Simulation summary

Within DFT-PBEsol, Al2In2S3Se (space group Pm) (remark: doubtful) is found to have a conduction-band effective mass of 0.39 m0.
Ba2BiNbO6 (space group Amm2) was studied in DFT-PBEsol (remark: doubtful), where its conduction-band effective mass equals 2.59 m0.
Pb3SnI8 (space group P3m1) was studied in rev-vdW-DF2, where its conduction-band effective mass equals 0.35 m0.
Within PBEsol+U, Ti2ZrHfSe8 (space group Pm) is found to have a conduction-band effective mass of 0.44 m0.